First-principles data

HSE06+BSE gives beta-BeO a binding energy of the lowest direct exciton of 0.744 eV and a refractive index at 589 nm with excitons of 1.753. In experiments on BeO (hexagonal, P63mc), the refractive index is 1.719 (293 K). In experiments on BeO (wurtzite, P63mc), the exciton binding energy is 175 meV.
HSE06+BSE predicts that RbCN (space group R3m, #160) has a binding energy of the lowest direct exciton of 2.694 eV, an energy of the lowest bright exciton of 4.608 eV and a refractive index at 589 nm with excitons of 1.635.
HSE06+BSE predicts that C10H10O4S2 (space group P-1) has a binding energy of the lowest direct exciton of 1.336 eV, an energy of the lowest bright exciton of 3.104 eV and a refractive index at 589 nm with excitons of 1.971.
HSE06+BSE predicts that alpha-quartz GeO2 (space group P3121, #152) (+1.5% [1-100] uniaxial strain, lateral dimensions fixed) has a binding energy of the lowest direct exciton of 0.782 eV and a refractive index at 589 nm with excitons of 1.767. Measurements on unstrained GeO2 (quartz, P3121) find a refractive index of 1.735.
HSE06+BSE gives Si2H2Cl4 (space group P21/c) (at 2 GPa) a binding energy of the lowest direct exciton of 1.368 eV, an energy of the lowest bright exciton of 4.338 eV and a refractive index at 589 nm with excitons of 1.936.
HSE06+BSE predicts that MgBaF4 (space group Cmcm, #63) (+2% strain applied along the [010] axis) has a binding energy of the lowest direct exciton of 1.449 eV, an energy of the lowest bright exciton of 7.817 eV and a refractive index at 589 nm with excitons of 1.536. When unstrained MgBaF4 (Cmc21) is measured, the refractive index is 1.4436 (single crystal, least principal value).
HSE06+BSE gives NbInP2O8 (space group C2/m, #12) (P = 3 GPa) a binding energy of the lowest direct exciton of 0.621 eV and an energy of the lowest bright exciton of 1.868 eV.
HSE06+BSE predicts that Ba2LaTaO6 (space group C2/m) (remark: doubtful) has a binding energy of the lowest direct exciton of 0.605 eV and a refractive index at 589 nm with excitons of 2.187.